First-principles data

optB88-vdW//r2SCAN+rVV10 run on hydroxylated rutile SnO2(110) surface, terminal OH density 4.7 nm⁻² and bridging OH density 4.7 nm⁻², reaction O-[C3H9Si]* + MoCl5 → O-MoCl4* + [C3H9Si]Cl at a full inhibitor layer of (dimethylamino)trimethylsilane (bound by SiMe3(NMe2) + H* → SiC3H9* + C2H7N; 2.3 per nm²), less one molecule per cell,, cell footprint 1.29 nm² (remark: not checked against measurements; a higher saddle may lie on the way; an unconfirmed saddle; sensitive to the slab's thickness) finished: ETS relative to the separated reactants = 2.26 eV, activation energy Ea referenced to the adsorbed state = 3.71 eV
rev-vdW-DF2//r2SCAN+rVV10 run on clean Co(0001), reaction Hf(NMe2)4 → Hf(NMe2)3* + NMe2* (Hf(NMe2)4 = tetrakis(dimethylamido)hafnium) at a full inhibitor layer of butylphosphonic acid (bound by BuPO3H2 → PC4H10O3* + ½ H2; 5.4 per nm²), less one molecule per cell,, cell footprint 1.47 nm² (remark: not checked against measurements; a structure isn't fully relaxed; from a constrained structure, not a true saddle; the inhibitors move aside, over an unknown barrier) finished: ETS relative to the separated reactants = 5.04 eV, activation energy Ea referenced to the adsorbed state = 5.65 eV
optB88-vdW//r2SCAN+rVV10 run on clean TiN (100) facet, reaction [C5H8N]* + Ru(tmm)(CO)3 → [C5H8N]Ru(tmm)(CO)2* + CO (Ru(tmm)(CO)3 = tricarbonyl(trimethylenemethane)ruthenium) at a full inhibitor layer of pentanenitrile (bound by BuCN → C5H8N* + ½ H2; 2.8 per nm²), cell footprint 1.78 nm² (remark: not checked against measurements) finished: ETS relative to the separated reactants = 0.80 eV, ΔE_rxn (separated reactants → adsorbed products) = 0.54 eV, reaction energy including product desorption, relative to the separated reactants = 0.39 eV
rev-vdW-DF2//r2SCAN+rVV10 run on (0001) surface of ruthenium with all fcc hollow sites occupied by hydrogen atoms, reaction MoOCl4 → MoOCl3* + Cl*, cell footprint 1.01 nm² (remark: r2SCAN+rVV10 missed its lab check on barriers; the saddle may be that of another motion) finished: ETS relative to the separated reactants = -0.05 eV
r2SCAN+rVV10 run on OH-terminated amorphous SiO2 (4.1 OH nm⁻²), reaction O-H* + SiH2I2 → O-SiHI2* + H2 at a full inhibitor layer of (dimethylamino)trimethylsilane (bound by SiMe3(NMe2) + H* → SiC3H9* + C2H7N; 2.8 per nm²), less one molecule per cell,, cell footprint 1.45 nm² (remark: not checked against measurements; a higher saddle may lie on the way; an unconfirmed saddle; one patch of a glass that a learned potential made; the slab has a lower form) finished: ETS relative to the separated reactants = 1.31 eV, activation energy Ea referenced to the adsorbed state = 1.83 eV, inhibitor-induced shift in transition-state energy (inhibited minus uninhibited surface, each at its best site) = 0.70 eV
optB88-vdW//r2SCAN+rVV10 run on clean Mo(110), reaction [C4H7O]* + MoF6 → F* + [C4H7O]MoF5* at a full inhibitor layer of butanal (bound by butanal → C4H7O* + ½ H2; 5.9 per nm²), less one molecule per cell,, cell footprint 1.54 nm² (remark: not checked against measurements; from a constrained structure, not a true saddle) finished: ETS relative to the separated reactants = -0.73 eV
rev-vdW-DF2//r2SCAN+rVV10 run on OH-terminated amorphous HfO2 (6.7 OH nm⁻²), reaction Hf(NMe2)4 → HfC8H24N4(H)* (in which the surface's O-H bond parts, with what it took from the surface in brackets; Hf(NMe2)4 = tetrakis(dimethylamido)hafnium) at a full inhibitor layer of butyl(dimethylamino)dimethylsilane (bound by SiMe2(nBu)(NMe2) + H* → SiC6H15* + C2H7N; 2.5 per nm²), cell footprint 1.19 nm² (remark: not checked against measurements; one patch of a glass that a learned potential made) finished: ETS relative to the separated reactants = 0.75 eV, activation energy Ea referenced to the adsorbed state = 1.45 eV
r2SCAN+rVV10 run on clean W(110), reaction [C6H5O3P]H* + HfCl4 → [C6H5O3P]HfCl3* + HCl at a full inhibitor layer of phenylphosphonic acid (bound by PhPO3H2 → PC6H6O3* + ½ H2; 2.0 per nm²), cell footprint 1.48 nm² (remark: not checked against measurements) finished: ETS relative to the separated reactants = -0.78 eV, activation energy Ea referenced to the adsorbed state = 0.74 eV, ΔE_rxn (separated reactants → adsorbed products) = -0.87 eV, reaction energy including product desorption, relative to the separated reactants = -0.35 eV
optB88-vdW//r2SCAN+rVV10 run on dimerized Si(100)-(2×1) surface saturated with one H atom per dimer atom, reaction MoOCl4 → MoOCl3* + Cl* (opening one of the surface's Si-Si bonds), cell footprint 1.18 nm² (remark: r2SCAN+rVV10 missed its lab check on barriers; a higher saddle may lie on the way; a spin crossing wasn't calculated; an unconfirmed saddle; its electronic state is in doubt; the path was followed in a higher electronic state) finished: ETS relative to the separated reactants = 0.22 eV
RPBE//r2SCAN+rVV10 run on bare cubic TaN(100), distorted, reaction butanal → C4H7O* + H* (by C-H scission, on the surface's metal atoms), 1.54 nm² cell (remark: r2SCAN+rVV10 missed its lab check on barriers; a lower path may exist; a structure isn't fully relaxed; its electronic state is in doubt; the ideal slab's distortion is peculiar to this cell) finished: ETS relative to the separated reactants = -0.10 eV
rev-vdW-DF2//r2SCAN+rVV10 run on amorphous Si3N4 with 4.3 NH2 and 4.3 NH per nm², reaction N-H* + CCTBA → N-Co2(CO)6(C6H10·H)* (with further changes of bonds; CCTBA = dicobalt hexacarbonyl tert-butylacetylene), 1.16 nm² cell (remark: r2SCAN+rVV10 missed its lab check on barriers; a higher saddle may lie on the way; a lower path may exist; its edge-sharing tetrahedra may be unusually reactive; one patch of a glass that a learned potential made; the slab has a lower form) finished: ETS relative to the separated reactants = 1.44 eV
ωB97M-V//r2SCAN+rVV10 run on OH-terminated amorphous Ta2O5 (4.7 OH nm⁻²), reaction [C4H10O3P]* + Ru(tmm)(CO)3 → [C4H10O3P]Ru(tmm)(CO)2* + CO (Ru(tmm)(CO)3 = tricarbonyl(trimethylenemethane)ruthenium) at a full inhibitor layer of butylphosphonic acid (bound by BuPO3H2 + OH* → PC4H10O3* + H2O; 4.7 per nm²), cell footprint 1.27 nm² (remark: not checked against measurements; a higher saddle may lie on the way; from a constrained structure, not a true saddle; one patch of a glass that a learned potential made; the slab has a lower form) finished: ETS relative to the separated reactants = 1.88 eV, activation energy Ea referenced to the adsorbed state = 2.50 eV
r2SCAN+rVV10 run on wurtzite CoO(0001) with 5.7 bridging OH per nm² (a model of cobalt's native oxide), reaction [C2H5O]* + Ru(tmm)(CO)3 → [C2H5O]Ru(tmm)(CO)2* + CO (Ru(tmm)(CO)3 = tricarbonyl(trimethylenemethane)ruthenium) at a full inhibitor layer of ethanol (bound by EtOH + OH* → C2H5O* + H2O; 5.7 per nm²), 1.40 nm² cell (remark: not checked against measurements; from a constrained structure, not a true saddle) finished: ETS relative to the separated reactants = 3.99 eV, activation energy Ea referenced to the adsorbed state = 4.38 eV
optB88-vdW//r2SCAN+rVV10 run on amorphous Al2O3 with 7.2 OH per nm², reaction MoCl5 → MoCl4* + Cl* at a full inhibitor layer of octylphosphonic acid (bound by OctPO3H2 → OctPO3H2*; 4.5 per nm²), less one molecule per cell,, 1.11 nm² cell (remark: not checked against measurements; an unconfirmed saddle; one patch of a glass that a learned potential made; the reference layer relaxed to a lower form; the slab has a lower form) finished: ETS relative to the separated reactants = 0.68 eV, activation energy Ea referenced to the adsorbed state = 1.95 eV, inhibitor-induced shift in transition-state energy (inhibited minus uninhibited surface, each at its best site) = 2.26 eV
optB88-vdW//r2SCAN+rVV10 run on clean Cu(111), reaction Ru(chd)(CO)3 → Ru(CO)3* + chd* (Ru(chd)(CO)3 = tricarbonyl(1,3-cyclohexadiene)ruthenium) at a full inhibitor layer of aniline (bound by aniline → C6H6N* + ½ H2; 5.4 per nm²), cell footprint 1.48 nm² (remark: not checked against measurements; a surface atom is drawn up, over an unknown barrier; from a constrained structure, not a true saddle) finished: ETS relative to the separated reactants = 2.51 eV, activation energy Ea referenced to the adsorbed state = 3.10 eV, inhibitor-induced shift in transition-state energy (inhibited minus uninhibited surface, each at its best site) = 3.13 eV
optB88-vdW//r2SCAN+rVV10 run on clean Rh(111), reaction [C6H5N]H* + Ru(EtCp)2 → [C6H5N]Ru(EtCp)* + EtCpH (Ru(EtCp)2 = bis(ethylcyclopentadienyl)ruthenium) at a full inhibitor layer of aniline (bound by aniline → C6H6N* + ½ H2; 3.0 per nm²), cell footprint 0.99 nm² (remark: not checked against measurements; its electronic state is in doubt; r2SCAN+rVV10's magnetism here may be an artefact) finished: ETS relative to the separated reactants = 1.04 eV, ΔE_rxn (separated reactants → adsorbed products) = 0.87 eV, reaction energy including product desorption, relative to the separated reactants = 1.61 eV
RPBE//r2SCAN+rVV10 run on bare NiSi(010) slab cut from the Pnma cell with b as its shortest edge, reaction Ru(EtCp)2 → Ru(EtCp)* + EtCp* (Ru(EtCp)2 = bis(ethylcyclopentadienyl)ruthenium), cell footprint 1.13 nm² (remark: r2SCAN+rVV10 missed its lab check on barriers; a higher saddle may lie on the way; crowded by its periodic images; the slab has a lower form) finished: ETS relative to the separated reactants = 0.68 eV
RPBE//r2SCAN+rVV10 run on non-crystalline RuO2 skin on Ru(0001) carrying 3.8 OH groups per nm² (native oxide of ruthenium, modelled), reaction O-H* + Ti(NMe2)4 → O-Ti(NMe2)3* + HNMe2 (Ti(NMe2)4 = tetrakis(dimethylamido)titanium), cell footprint 1.57 nm² (remark: r2SCAN+rVV10 missed its lab check on barriers; a structure isn't fully relaxed; its electronic state is in doubt; one patch of a glass that a learned potential made) finished: ETS relative to the separated reactants = 0.72 eV
optB88-vdW//r2SCAN+rVV10 run on hydroxylated wurtzite ZnO(0001), with 5.6 bridging OH per nm², reaction HfCl4 → HfCl3* + Cl* at a full inhibitor layer of (dimethylamino)trimethylsilane (bound by SiMe3(NMe2) + H* → SiC3H9* + C2H7N; 2.8 per nm²), less one molecule per cell,, 1.44 nm² cell (remark: not checked against measurements; the polar slab has an unscreened field) finished: ETS relative to the separated reactants = -2.96 eV, activation energy Ea referenced to the adsorbed state = 0.48 eV, ΔE_rxn (separated reactants → adsorbed products) = -3.08 eV
rev-vdW-DF2//r2SCAN+rVV10 run on Cu2O(100) slab with 5.6 bridge-bonded OH per nm² (native Cu oxide model), reaction Ru(cymene)(chd) → C16H21Ru* + H* (by C-H scission, and then H2O leaves to the gas, taking the surface's OH with it; Ru(cymene)(chd) = (1,3-cyclohexadiene)(p-cymene)ruthenium), cell footprint 1.43 nm² (remark: r2SCAN+rVV10 missed its lab check on barriers; a lower path may exist) finished: ETS relative to the separated reactants = 0.52 eV